BEEF-vdW on rev-vdW-DF2 geometries gives an ordered monolayer of the amine C4H11N (R-NH2 → RNH2*, R = butyl) on clean copper (110) surface (5.58 molecules per square nanometre, with 1 in the computational cell) (remark: this kind of calculation missed its lab check; such changes were mostly too negative; a thicker slab binds a little more weakly) a ΔΦ of -2.65 eV.
rev-vdW-DF2 predicts that the band of the N-C stretch of CH3 bonded to N (mixed with the N-C stretch of CH2 bonded to C and N; rock of CH3 bonded to N; the higher in wavenumber of 2 such; one mode per cell) at the reacting site after the step Hf(NEtMe)4 → Hf(NEtMe)3* + NEtMe* on unpassivated Si(100) reconstructed into asymmetric dimers with p(2×2) periodicity (slab model with a cell area of 1.2 nm²) (remark: the product may have lower forms) has a harmonic vibrational frequency of 1144 cm⁻¹.
r2SCAN predicts that monolayer α-In2Se3-type Ga2SeTe2 whose planes run Se, Ga, Te, Ga, Te from the bottom (reversed state with the fourfold cation uppermost, in-plane lattice held at the polar value, polar state having the fourfold cation beneath) (remark: not checked against measurements; the polar form is unstable) has a VBM energy with the top-side vacuum level set to zero of -4.381 eV and a CBM energy referenced to the top-surface vacuum level of -3.797 eV.
r2SCAN on r2SCAN+rVV10 geometries gives a substrate-free TiO2 film (tetragonal rutile, P42/mnm) with (001) orientation and 10 layers of cations (2×2 cell with per-face substitution 2 × (3 O ⟶ 2 N), 84 Å² cell area) (remark: not checked against measurements; these methods wrongly put other TiO2 phases below rutile) an energy of formation from bulk rutile (P42/mnm), free NH3 and free H2O at 0 K of 861.2 meV per cation.
r2SCAN on HSE06 geometries predicts that magnesium on the aluminum site next to the aluminum vacancy (MgAl–VAl) in theta-aluminium oxide (C2/m) (charge -1, spin 3/2, on the Al site with 4 O at a mean 1.77 Å and the Al site with 6 O at a mean 1.93 Å, about Cs symmetry, nucleus: Mg with 6 O at 1.99 to 2.15 Å, part of the defect, 3.56 Å from the atom with the most spin) (remark: the ground state is unsure; the isotropic part lacks core polarization) has an isotropic hyperfine constant a(²⁵Mg) of 0.29 MHz and an anisotropic ²⁵Mg hyperfine coupling constant b (A∥ = a + 2b) of -0.06 MHz.
r2SCAN predicts that layered hexagonal AlN co-doped with 8.33 cat% Zn and 8.33 cat% Hf, held flat (lattice-matched in plane to wurtzite (0001), biaxially strained by -1%, one SQS supercell (Al40Zn4Hf4N48)) (remark: not checked against measurements) has an energy relative to the wurtzite film of 432.8 meV per formula unit.
LAK on r2SCAN geometries predicts that a Ga atom (neighbours O at 1.85, 1.87 and 1.92 Å; H at 1.60 Å; nearest metal Ga at 2.80 Å; 1.6 Å from the defect) at an O vacancy holding one H (charge -1; as H on metal; the missing O was bonded to 3 Ga; nearest metals Ga at 1.5 Å, Ga at 1.5 Å, Ga at 1.8 Å, Ga at 3.3 Å and Ga at 3.5 Å) in Ga-Zn-O in the amorphous phase (Ga:Zn at. ratio 5:1) (remark: such values missed their lab check; a learned potential made the glass; metals trap two of the electrons) has a C_Q(⁷¹Ga) of -25.0 MHz and an electric field gradient asymmetry parameter of 0.51.
harmonic transition-state theory on RPBE//rev-vdW-DF2 gives the reaction Al(C2H5)(Cp)* → Al(Cp)* + C2H5* on Al/Cu-terminated η2-CuAl(001) (axes b < c < a) a log10(k_1/s⁻¹), forward step, T = 200 °C of 12.4, a log10(k_1/s⁻¹), forward step, T = 300 °C of 12.6, a log10(k_1/s⁻¹), forward step, T = 400 °C of 12.8 and a log10 of the site-normalized backward rate constant in s⁻¹ at unit coverages, 300 °C of 5.9.
TASK on r2SCAN geometries predicts that crystalline Si3Ge (P-4m2) with 1.9×10²⁰ cm⁻³ of As impurities at 0.521% Si-site occupancy (ordered alloy, neutral dopant supercell, mm2 site bonded to 2 Si and 2 Ge, cell not relaxed after doping (undoped r2SCAN lattice), no spin-orbit) (remark: not checked against measurements; another form is close in energy, and other methods may prefer it) has an E_C at 0.33 of ΓZ minus E_CBM (undoped host) of 0.254 eV and a doping-induced change in the energy of the conduction valley at 0.33 of the way along Γ→Z relative to the CBM of -0.002 eV.
ωB97M-V//r2SCAN+rVV10 gives the reaction Ge-H* + InMe3 → Ge-InMe2* + CH4 (ligand exchange on a hydrogen-ended surface) on Ge(111), with one H on each top Ge atom (1.25 nm² cell) (remark: not checked against measurements) a reactant adsorption energy (negative if bound) of -0.44 eV, a reaction energy after desorption of the gaseous product, relative to the separated reactants of -1.38 eV, a reaction energy from separated reactants to adsorbed products, before desorption of -1.59 eV and a desorption energy of the gaseous product of 0.20 eV.
HSE06 gives cobalt on the hafnium site (CoHf) in hafnon (hafnium(IV) silicate) (charge -2, spin 3/2, about Cs symmetry, nucleus: Si with 4 O at 1.60 to 1.63 Å, 3.49 Å from the atom with the most spin) a net spin within the atom's Voronoi cell of 0.003 electrons, a N_s↑ − N_s↓ in the atom's PAW sphere of 0.001 electrons, a p-projected spin magnetization within the atom's PAW sphere of 0.002 electrons and a N_d↑ − N_d↓ in the atom's PAW sphere of 0.001 electrons.
HSE06 ΔSCF on r2SCAN+rVV10 geometries predicts that a C atom (in a molecule with no bond to the surface; bonded to 3 H and N; one of 8 alike) of intact adsorbed Hf(NMe2)4 on (0001) surface of β-Si3N4 with NH2 and NH coverages of 6.0 and 6.0 nm⁻² (adsorbed at a surface density of 0.67 × 10¹⁴ per cm²) (remark: not checked against measurements) has a core-level C 1s binding-energy shift relative to C bonded to 3 H and N in gaseous Hf(NMe2)4, a mean over 8 such atoms of -0.62 eV.
r2SCAN predicts that O-deficient, Eu-doped monoclinic Hf0.5Zr0.5O2 (P21/c), 18.8% of cation sites holding Eu and 4.69% of O sites empty for charge neutrality (0 GPa, Hf13Zr13Eu6O61 quasirandom supercell, single configuration) (remark: not checked against measurements; the polar phase is strongly distorted; a more distorted form of the stress-free polar phase is lower) has a ΔE relative to the polar Pca2_1 phase of -19.6 meV per formula unit.
ωB97X-D3(BJ) gives the transition state of the gas-phase ligand exchange TiCpCl3 + Al(CH3)3 → Ti(CH3)Cl3 + Al(CH3)2Cp (2-step reaction in the singlet state, step 1) an imag. freq. (abs. value) of 147 cm⁻¹, a Ti–Al distance for the extra bond between the two reactants of 2.87 angstrom, a Mayer bond order for the additional inter-reactant Ti-Al bond of 0.19 and a q_Hirshfeld (first reactant fragment) of -0.01 e.
LAK ΔSCF on r2SCAN geometries predicts that an O atom (of a hydroxyl; neighbours Ga at 2.03 Å (which has 5 O), Ga at 2.04 Å (5 O), Zn at 2.11 Å (4 O); H at 0.975 Å; 0.97 Å from the defect) at an O vacancy holding two H (charge +2; as one H on metal and a hydroxyl; the missing O was bonded to 2 Ga and 1 Zn; nearest metals Zn at 1.7 Å, Ga at 1.8 Å, Ga at 3.1 Å, Ga at 3.3 Å and Ga at 3.3 Å) in Ga-Zn-O in the amorphous phase (Ga:Zn at. ratio 2:1) (remark: a learned potential made the glass; includes a lasting rearrangement of the glass; without the cell's charged background, about 0.2 eV higher per unit of positive charge) has an oxygen 1s core-level binding energy minus its mean value in the film without defects of 2.26 eV.
r2SCAN on HSE06 geometries predicts that substitutional indium (InC) in cubic diamond (carbon) (spin-1/2 defect with charge 0 in a roughly C_3v configuration) has a net unpaired spin on all carbon atoms combined of 0.93 electrons and a net unpaired spin on all indium atoms combined of 0.07 electrons.
r2SCAN gives substitutional Ta on the Pt site at the maximum of the generalized stacking fault energy (GSFE) curve for 1/6[11-2] slip on the (111) plane in platinum (Fm-3m) (remark: not checked against measurements) an E_seg at the site nearest the fault plane, negative for binding of -0.049 eV, a segregation energy at the lowest-energy site near the fault (negative = bound) of -0.085 eV and a Δγ per 1% of sites (dilute random solution estimate) of -7.2 mJ/m².
G0W0@r2SCAN + r2SCAN+rVV10 relaxation energies predicts that Pt on In's site in In3AlAs4 (P-43m) (an ordered alloy) (remark: spin-orbit coupling matters here, and is left out; less sure for a partly filled d or f shell; a charge may not be stable; not converged with the cell's size; not checked against measurements) has a (+2/+1) thermodynamic transition level above the valence band edge of 0.04 eV.
r2SCAN on HSE06 geometries predicts that phosphorus on the silicon site next to the carbon vacancy (PSi–VC) in zinc-blende carborundum (3C phase, 0 charge state, spin-1/2 state, near-Cs symmetry) has a net unpaired spin on all carbon atoms combined of 0.27 electrons, a net unpaired spin on all phosphorus atoms combined of 0.01 electrons and a net unpaired spin on all silicon atoms combined of 0.71 electrons.
r2SCAN+rVV10 with HSE06 band edges predicts that tin on the selenium site (SnSe) in rhombohedral bismuth triselenide (6c Wyckoff site, 3 Bi neighbors, mean distance 2.85 Å) (remark: spin-orbit coupling matters here, and is left out; this method missed its lab check) has a (+4/+3) thermodynamic transition level above the valence band edge of 0.49 eV, a (+4/+3) thermodynamic transition level below the conduction band edge of 0.32 eV, a (0/−1) thermodynamic transition level above the valence band edge of 0.67 eV and a (0/−1) thermodynamic transition level below the conduction band edge of 0.14 eV.
r2SCAN+rVV10 predicts that a PtS2-supported PtSSe layer (Se-Pt-S upward) in AbC AcB registry (sites labeled bottom to top, uppercase for anions and lowercase for cations, strained to the same lattice parameter) (remark: not checked against measurements) has an interlayer gap Δz between the interfacial atomic planes of 2.972 angstrom, a Δφ (electrostatic potential in vacuum, above minus below) of -478.7 mV, a rigid-layer shear (C) mode frequency of 18.9 cm⁻¹, a wavenumber of the rigid-layer breathing mode of 27.7 cm⁻¹ and an electron transfer between the layers (positive when the upper layer gains electrons) of -8.20 ×10¹² cm⁻².
HSE06 predicts that lutetium on the hafnium site next to an interstitial copper atom (Lu_Hf–Cu_i) in m-hafnium dioxide (charge -1, spin 1/2, about C1 symmetry, nucleus: Cu with 4 O at 1.96 to 2.34 Å, 3 Hf at 2.59 to 2.74 Å and 1 Lu at 2.64 Å, part of the defect and with the most spin) (remark: not checked against measurements; this charge is never the stable one) has a ⁶³Cu quadrupole coupling constant C_Q of -43.3 MHz and an asymmetry parameter η of 0.39.
RPBE on rescaled r2SCAN geometries predicts that the F-N pair (F off-centre on a vacant Mo site and interstitial N) in Mo (Im-3m) (108-site supercell) (remark: not checked against measurements; may include binding to the vacancy beside F; the interaction reaches far, so further shells and periodic images may matter) has a binding energy of the lowest-energy configuration found (positive = attractive) of 1.722 eV.
r2SCAN+rVV10//rev-vdW-DF2 predicts that the HfSi(210) surface reaction SiH2Br* → SiHBr* + H* (Si-terminated slab, cell edges b < c < a) (remark: not checked against measurements) has a ΔE of reaction with adsorbates at infinite separation of 0.10 eV.